DFT results

The reaction O-[C4H12NSi]* + Ru(EtCp)(NC4H4) → O-Ru(NC4H4)* + [C4H12NSi]EtCp (Ru(EtCp)(NC4H4) = (ethylcyclopentadienyl)(pyrrolyl)ruthenium) at a full inhibitor layer of bis(dimethylamino)dimethylsilane (bound by SiMe2(NMe2)2 + H* → SiC4H12N* + C2H7N; 2.1 per nm²) on amorphous SiO2 with 4.1 OH per nm² (1.45 nm² cell) was studied in optB88-vdW//r2SCAN+rVV10 (remark: not checked against measurements; one patch of a glass that a learned potential made; the slab has a lower form), where its adsorbed-product state energy with respect to the isolated reactants equals 2.14 eV and its energy of the separated products relative to the separated reactants equals 3.53 eV.